r²SCAN on HSE06 geometries run on zincblende gallium phosphide (F-43m, #216), Au_{Ga}, charge -1, spin 1/2, about Cs symmetry, nucleus: P with 3 Ga at 2.31 to 2.35 Å and 1 Au at 2.40 Å, 3.85 Å from the atom with the most spin, mean of 2 alike (remark: the isotropic part lacks core polarization) finished: A_iso(³¹P) = 62.0 MHz, anisotropic part of the ³¹P hyperfine tensor, (A∥ − a_iso)/2 = 28.7 MHz